Computed values

[r2SCAN meta-GGA] tetragonal BaBeAsH [P4/nmm, no. 129]: bulk modulus = 53 GPa
[r2SCAN meta-GGA] rhombohedral scandium zirconium nitride (Sc8ZrN6) [R-3, no. 148]: bulk modulus = 133 GPa
[r2SCAN meta-GGA] orthorhombic barium calcium manganese sulfide (BaCaMnS3) [Pnma, no. 62]: bulk modulus = 50 GPa
[r2SCAN meta-GGA] orthorhombic W-Mo compound W3Mo [Cmmm, no. 65]: bulk modulus = 309 GPa
[r2SCAN meta-GGA] hexagonal Cs3B6H12Se4Br [P6_3mc, no. 186]: bulk modulus = 12 GPa
[r2SCAN+U] rhombohedral calcium lanthanum manganese oxide (CaLa2MnO6) [R-3, no. 148]: bulk modulus = 138 GPa
[r2SCAN meta-GGA] tetragonal yttrium palladium antimonide (YPd7Sb2) [I4/mmm, no. 139]: bulk modulus = 130 GPa
[r2SCAN+rVV10] trigonal gallium chromium telluride (GaCr3Te6) [P3m1, no. 156]: bulk modulus = 46 GPa
[r2SCAN meta-GGA] tetragonal cesium magnesium hydride (Cs2MgH4) [I4/mmm, no. 139]: bulk modulus = 17 GPa
[r2SCAN meta-GGA] tetragonal Mo-Rh-Pt compound MoRh4Pt4 [I4/mmm, no. 139]: bulk modulus = 284 GPa
[r2SCAN meta-GGA] orthorhombic Mg-Zr-Ti compound MgZrTi [Cmcm, no. 63]: bulk modulus = 69 GPa
[r2SCAN meta-GGA] tetragonal Ba-La-In compound BaLa4In5 [P4/mmm, no. 123]: bulk modulus = 44 GPa